First-principles data

Task: estimate the HISS result for an O vacancy plus 2 F near the a-SiO2/a-InGaZnO4 heterointerface, model 2 (1.8 angstroms inside the SiO2 (amorphous) from interface 2) (remark: one site in one model; not checked against measurements).
Answer: passivation reaction energy (negative if exothermic) exchanging atoms with F2 molecules (Fermi level at mid-gap of amorphous InGaZnO4) -5.36 eV and passivation reaction energy (negative if exothermic) from 2 HF, releasing H2 (Fermi level at mid-gap of amorphous InGaZnO4) 0.72 eV